Calculated properties

At the DFT (PBEsol) level, CaC2-II (space group C2/c) shows an average Ca-site bond length (10 nearest neighbors) of 2.753 angstrom.